TaNb7N8 (Fmm2), -3% uniaxial strain along [001]; GGA-PBEsol; computed band gap 0.00 eV
Sc2Sb2SeTe5 (R3m); SevenNet-0+D3(BJ) (machine-learned potential); bulk modulus 42 GPa
Sc2SeTe2, sheet, +2.4% uniaxial strain in its plane, at right angles to a shortest lattice vector; HSE; electron affinity 4.38 eV
Ba2Si3 (Imm2); GGA-PBE; lowest optical phonon at the zone centre (negative if imaginary) 70.38 cm⁻¹
InGa3Sb4 (P-4m2); GGA-PBEsol; density 5.596 g/cm³; mean distance to the nearest neighbour 2.677 Å; lattice constant a 4.398 Å; lattice constant c 12.44 Å; mean distance from the Sb site to its 4 nearest neighbours 2.695 Å
rutile titanium dioxide; AM05 (remark: doubtful: it includes the strain energy of another functional's geometry); energy relative to the P6222 structure -35.20 meV/atom
Hf2Zr3VN6 (P3m1); PET-OMAD-S (machine-learned potential); energy of formation -1.75 eV per atom
TaMo2CN2 (Cm); GGA-PBEsol; shortest distance from C to its first shell of neighbours 2.175 Å; longest distance from C to its first shell of neighbours 2.215 Å